gaseous LaH, name: lanthanum monohydride by ωB97M-V//ωB97X-D3(BJ) (remark: spin-contaminated; not a one-electron transition, so may not be a spectrum's first strong band) -> energy of the optimised cation relative to the vertically ionised molecule -0.01 eV
wurtzite AlN, N vacancy, spin magnetic moments of 1 and 0 μB in charge states 0 and -1, respectively by DFT-HSE06 (remark: the spin is unsure) -> generalised configuration coordinate offset ΔQ between the 0 and -1 charge states 1.47 amu^½ Å, largest atomic displacement between the 0 and -1 charge states 0.11 Å